Simulation summary

[r²SCAN+rVV10] silver(I) chloride, (001) film, ca. 11 Å thick, outermost silver exchanged for lithium: ionization potential = 5.50 eV
[r2SCAN] BiSbSeTe₂, sheet: theoretical widest gap near the Fermi level = 0.777 eV, theoretical gap between filled and empty levels = 0.777 eV
[LDA] tetragonal ordered Sc₀.₆In₀.₄N (I4/mmm), (110) slab, t_film = 4.5 Å: ionization potential = 4.43 eV
[LDA] trigonal lanthanum yttriate (P3m1), neutral La vacancy, 30-atom simulation cell: mean outward shift of the defect site's first shell of neighbours = 0.273 Å, largest shift of a host atom = 0.615 Å